At the rev-vdW-DF2 level, the elementary step cyclo[C(CH<sub>2</sub>CH<sub>3</sub>)(SiCl)CHCHCHCH]* → C5H4Et* + SiCl* on CsCl-type RuSi(110) (Ru/Si termination) shows a C-Si distance in the transition state (breaking bond) of 2.57 Å, a magnitude of the transition state's imaginary frequency (rigid slab) of 154 cm-1, a net Bader charge on the adsorbate in the transition state of 0.07 e and a zero-point correction to the forward barrier of -0.05 eV.

At the rev-vdW-DF2 level, CH<sub>3</sub>* + SiI<sub>2</sub>* formation from SiI<sub>2</sub>CH<sub>3</sub>* on the (210) plane of TiSi with a terminating Si layer (unit cell edges b < c < a) (remark: further bonds break past the saddle) shows a C-Si distance in the transition state (breaking bond) of 2.23 Å, a magnitude of the transition state's imaginary frequency (rigid slab) of 246 cm-1, a net Bader charge on the adsorbate in the transition state of -0.97 e and a zero-point correction to the forward barrier of -0.08 eV.

At the rev-vdW-DF2 level, the decomposition SiCH3* → CH3* + Si* over Ni-terminated δ-Ni2Si(100), indexed with b < a < c (remark: the surface itself rearranges) shows a C-Si distance in the transition state (breaking bond) of 2.45 Å, a magnitude of the transition state's imaginary frequency (rigid slab) of 147 cm-1, a net Bader charge on the adsorbate in the transition state of 0.14 e and a zero-point correction to the forward barrier of -0.05 eV.

According to rev-vdW-DF2, the reaction SiClCH3* → CH3* + SiCl* on Ru(0001) has a C-Si distance in the transition state (breaking bond) of 2.30 Å, a magnitude of the transition state's imaginary frequency (rigid slab) of 179 cm-1, a net Bader charge on the adsorbate in the transition state of 0.25 e and a zero-point correction to the forward barrier of -0.04 eV.

At the rev-vdW-DF2 level, SiCl<sub>2</sub>CH<sub>2</sub>CHCH<sub>2</sub>* dissociation into CH<sub>2</sub>CHCH<sub>2</sub>* and SiCl<sub>2</sub>* on the Co/Si-terminated CoSi(100) surface shows a C-Si distance in the transition state (breaking bond) of 2.50 Å, a magnitude of the transition state's imaginary frequency (rigid slab) of 140 cm-1, a net Bader charge on the adsorbate in the transition state of -0.54 e and a zero-point correction to the forward barrier of -0.03 eV.

At the rev-vdW-DF2 level, SiCl<sub>2</sub>CH<sub>3</sub>* dissociation into CH<sub>3</sub>* and SiCl<sub>2</sub>* on the Ni/Si-terminated NiSi(111) surface shows a C-Si distance in the transition state (breaking bond) of 2.15 Å, a magnitude of the transition state's imaginary frequency (rigid slab) of 156 cm-1, a net Bader charge on the adsorbate in the transition state of -0.23 e and a zero-point correction to the forward barrier of -0.05 eV.

According to rev-vdW-DF2, the reaction SiCl2CH3* → CH3* + SiCl2* on Si-terminated TaSi2(10-12) has a C-Si distance in the transition state (breaking bond) of 2.18 Å, a magnitude of the transition state's imaginary frequency (rigid slab) of 184 cm-1, a net Bader charge on the adsorbate in the transition state of -0.50 e and a zero-point correction to the forward barrier of -0.03 eV.

According to rev-vdW-DF2, SiFCH<sub>3</sub>(ads) → CH<sub>3</sub>(ads) + SiF(ads) on hexagonal MoSi<sub>2</sub>(10-11) (Si termination) has a C-Si distance in the transition state (breaking bond) of 2.18 Å, a magnitude of the transition state's imaginary frequency (rigid slab) of 199 cm-1, a net Bader charge on the adsorbate in the transition state of -0.31 e and a zero-point correction to the forward barrier of -0.04 eV.

At the rev-vdW-DF2 level, the reaction SiH(CH3)2* → SiHCH3* + CH3* on Cu(111) shows a C-Si distance in the transition state (breaking bond) of 2.80 Å, a magnitude of the transition state's imaginary frequency (rigid slab) of 117 cm-1, a net Bader charge on the adsorbate in the transition state of 0.00 e and a zero-point correction to the forward barrier of -0.05 eV.